Simulation summary

Formula  Space group  Case  Method  Remark  Magnetic moment per atom [μ_B/atom]
C15 NbCo2  -  -  LDA (VWN)  doubtful  0.00
trigonal Co3Cu  P-3m1  (11-20) in-plane biaxial strain of +1.5%  SCAN  -  1.32
cubic KMoIn2F6  Fm-3m  -  rev-vdW-DF2  -  0.30
tetragonal Ru2Co3Ni3  P4mm  in the unit cell of Fe2Co3Ni3  GGA-PBE  -  0.51